transition-state theory on HSE06-D3(BJ)//r2SCAN+rVV10 gives the reaction W(CO)6 → W(CO)5* + CO on amorphous Si3N4 with 4.3 NH2 and 4.3 NH per 100 Å² of surface (1.16 nm² slab cell, gas phase at 10 Pa) (remark: not checked against measurements; its edge-sharing tetrahedra may be unusually reactive; one patch of a glass that a learned potential made; the slab has a lower form; with estimated vibrations) a log10 of the rate constant of desorption of the gaseous product in s⁻¹ (250 °C) of 13.0.
scalar-relativistic PBE0 gives the Rb + Zr system (two neutral atoms in free space) (lowest electronic state found, relative to the separated-atom limit) (remark: not checked against measurements) an interaction energy (0.7 Å apart) of 732.4 eV, an interaction energy (0.8 Å apart) of 464.1 eV, an interaction energy (0.9 Å apart) of 303.9 eV, an interaction energy (1 Å apart) of 202.1 eV, an interaction energy (1.1 Å apart) of 136.3 eV and an interaction energy (1.2 Å apart) of 92.57 eV.